{"formula": "SnPbS3(010) slab", "sg": "Pnma", "case": "7.8 Å film", "xc": "optPBE-vdW", "ionization potential (IP) [eV]": 6.21}
{"formula": "Ag3RbSe2", "sg": "P-3m1", "case": "neutral native Se interstitial, 36-atom cell", "xc": "r2SCAN+rVV10", "total magnetic moment per cell [μB]": 1.944, "largest atomic spin magnetic moment [μB]": 0.629}
{"formula": "Mo2V3NbSi2", "sg": "Pmm2", "xc": "optB88-vdW", "remark": "doubtful: it includes the strain energy of another functional's geometry", "excess enthalpy over a mechanical mixture of P42/mmc V2MoSi and P42/mmc Nb2MoSi [meV per atom]": 15.35}
{"formula": "MgCdHg2Se4", "sg": "I-42m", "case": "Tl substituting for Cd, 1 in 4", "xc": "PET-OMat-S (machine-learned potential)", "substitution energy [eV]": 0.99}